Calculated properties

Crystal & Space group & System & Theory & Remark & Result & measured \\
\hline
rhombohedral NbMoSi2 & R-3m & - & revTPSS & doubtful: it includes the strain energy of another functional's geometry & E_f -0.03 eV/atom & - \\
cubic ordered Sc0.25In0.75N & Pm-3m & (001) plane strained biaxially by -4.5%, remaining dimensions unchanged & DFT-PBE & - & calculated Eg^dir 1.081 eV & - \\
rhombohedral ordered In0.4Ga0.2Al0.4As & R3m & - & PBEsol+D3 & doubtful: it includes the strain energy of another functional's geometry & E_f -0.31 eV/atom & - \\
cubic TiPbSr2O6 & Fm-3m & - & DFT (r2SCAN) & - & CBM effective mass 0.37 m0 & - \\
trigonal ZnGe2SnO5 & P3m1 & - & r2SCAN+rVV10 & - & volume 14.6 Å³ per atom & - \\
tetragonal Sn2ZrPb3O9 & P4/mmm & with the lattice vectors of Pb3ZrTi2O9 & DFT (r2SCAN) & - & calculated Eg^dir 3.153 eV & - \\
trigonal Ga2S2Se & P-3m1 & - & hybrid DFT (HSE06) & - & calculated band gap Eg 0.00 eV & - \\
CaSrHf2O6 & P4/mmm & - & DFT-PBEsol & - & volume 13.6 Å³ per atom & - \\
hexagonal silicon carbide & P6_3mc & -0.8% (0001) biaxial strain & DFT-PBE & - & a-axis lattice constant 3.070 Å; c-axis length 40.56 Å; density ρ 3.218 g/cm3; average nearest-neighbor distance ⟨dNN⟩ 1.883 Å; shortest bond length from C to its first coordination sphere 1.882 Å; longest C bond length in the first coordination shell 1.902 Å & unstrained SiC (phase not stated): density = 3.21 g/cm³ (platelets) \\
monoclinic InAu3Sb & P2/m & - & PET-OMat-S (machine-learned potential) & - & E_f -0.08 eV/atom & - \\
monoclinic Pb2SiSe4 & P2_1/c & uniaxially strained by +1% along [001] & DFT-PBE & - & calculated band gap Eg 1.79 eV & - \\
HfZrO4 & Cmmm & - & DFT-PBE & - & volume 12.9 Å³ per atom & - \\
cubic FeTlK2F6 & Fm-3m & - & PBE+U & - & a-axis lattice constant 9.151 Å & - \\
cubic SnLa3 & Pm-3m & - & DFT-PBEsol & - & density of states within about 0.2 eV of the Fermi energy 1.341 states/eV per atom; mean carrier speed at the Fermi energy 3.292 10⁵ m/s; Hill-averaged shear modulus GH 26.87 GPa; modulus of elasticity (Hill average) 68.13 GPa; second-order elastic constant C11 73.60 GPa; second-order elastic constant C12 36.60 GPa & - \\
tetragonal CrLi2F6 & P4_2/mnm & - & PET-OMat-S (machine-learned potential) & - & Hill-averaged shear modulus GH 23.14 GPa; modulus of elasticity (Hill average) 60.16 GPa; second-order elastic constant C11 77.26 GPa; second-order elastic constant C12 44.31 GPa; second-order elastic constant C13 27.33 GPa; second-order elastic constant C33 98.19 GPa & - \\
Tl2MgZnH6 & Fm-3m & +2.4% biaxial strain in the (110) plane & DFT-PBEsol & - & volume 12.3 Å³ per atom & - \\